Calculated properties

Compound & Symmetry & Theory & Result \\
\hline
RbCaCuH$_4$ & No. 11 & r2SCAN meta-GGA & bulk over shear modulus 1.91; longitudinal sound speed 3.72 km/s; transverse sound speed 2.06 km/s; mean sound speed 2.30 km/s; Debye temperature 276 K; minimum lattice thermal conductivity 0.71 W/(m K) \\
ZrPdGa$_2$ & No. 62 & r2SCAN meta-GGA & sunlight absorbed by an opaque piece 44 %; daylight through a 10 nm film 17 %; width of hyperbolic range 0.00 eV; mean interband ε2 from 800 to 2500 nm 34 \\
calcium zirconium sulfide & No. 62 & r2SCAN meta-GGA & energy above hull 41 meV/atom; cohesive energy 5.35 eV/atom; density 3.62 g/cm³ \\
RbPbVO$_5$ & No. 15 & r2SCAN meta-GGA & calculated least direct gap 1.63 eV; calculated band gap with spin-orbit coupling 1.61 eV \\
Zr$_4$AuZnC$_2$ & No. 187 & r2SCAN meta-GGA & electrons per atom (filled shells, Zr 4d) 3.0; band centre from the Fermi level (filled shells, Zr 4d) -2.40 eV; electrons per atom (filled shells, Au 5d) 9.6; band centre from the Fermi level (filled shells, Au 5d) -4.86 eV; electrons per atom (filled shells, Zn 3d) 9.9; band centre from the Fermi level (filled shells, Zn 3d) -6.78 eV \\
Ba$_4$P$_2$O & No. 64 & r2SCAN+rVV10 & mean Bader charge (Ba) 1.33 e; mean Bader charge (P) -1.93 e; mean Bader charge (O) -1.47 e \\
KLiCoCl$_4$ & No. 11 & r2SCAN+U+rVV10 shifted to the HSE06 gap & refractive index at 589 nm (along b) 1.67; refractive index at 589 nm (at 15° from c) 1.67; refractive index at 589 nm (at 29° from a) 1.71 \\
RhGa12Al6 & P-1 & r2SCAN meta-GGA & plasma frequency 5.13 eV; rms Fermi velocity 7.46 ×10⁵ m/s; resistivity times mean free path 15.1 ×10⁻¹⁶ Ω m²; lowest plasma frequency 4.20 eV; highest plasma frequency 6.23 eV; resistivity times mean free path along best axis 11.0 ×10⁻¹⁶ Ω m² \\
Sc2Pd2Si & C2/c & r2SCAN meta-GGA & interband ε2 (0.5 eV) 59; interband ε2 (0.75 eV) 45; interband ε2 (1 eV) 39; interband ε2 (1.25 eV) 34; interband ε2 (1.5 eV) 26; interband ε2 (2 eV) 16 \\
UPt$_3$ & No. 194 & r2SCAN meta-GGA & sizes of spin moments (with spin-orbit coupling, U) 1.49 μB; net spin moment (with spin-orbit coupling) 1.50 μB per formula unit \\
lanthanum oxide nitrate & No. 59 & r2SCAN meta-GGA & distance to the next valence band 0.12 eV \\
La$_8$Si$_5$As & No. 82 & r2SCAN meta-GGA & states at the Fermi level per eV per atom of its element (La 5d) 1.18; states at the Fermi level per eV per atom of its element (La 4f) 0.083; states at the Fermi level per eV per atom of its element (Si 3p) 0.12; states at the Fermi level per eV per atom of its element (As 4s) 0.010; states at the Fermi level per eV per atom of its element (As 4p) 0.071 \\